Simulation summary

compound, space group, method, result
Cd2OS, I-42d, r²SCAN, optical dielectric constant 6.09; ionic part of the relative permittivity 4.82; index of refraction 2.47; birefringence Δn 0.040; reflectance R (hν < E_g) 0.179; electronic contribution to the polarizability 12.2 Å³ per formula unit
CuGaCl4, P-42c, HSE06, optical dielectric constant 2.97; index of refraction 1.72; birefringence Δn 0.050; reflectance R (hν < E_g) 0.071; electronic contribution to the polarizability 14.2 Å³ per formula unit